Interstitial Mg in 4H-SiC (P63mc) (4H polytype, charge +2, no free-carrier scattering, 1e20 defects/cm³) was studied in r2SCAN + T-matrix and Boltzmann transport (remark: this method missed its lab check on dopants that give free carriers; the defect's scattering is probably a little low), where its in-plane (⊥ c) lattice thermal conductivity at 300 K equals 284 W/m-K and its κ$_{L}$ ∥ c at 300 K equals 245 W/m-K.
Within PBEsol (partly with r2SCAN force constants) + T-matrix and Boltzmann transport, a substitutional Mo impurity at the Al site in AlN (+3 charge state, 1 × 10²⁰ defects per cm³, excluding scattering by free carriers, isotropic average) (remark: the same calculation in r2SCAN missed its lab check on dopants that give free carriers; from a small supercell, whose images affect the defect strongly) is found to have a lattice thermal conductivity at 300 K with defect scattering from the mass difference only of 144 W/m-K.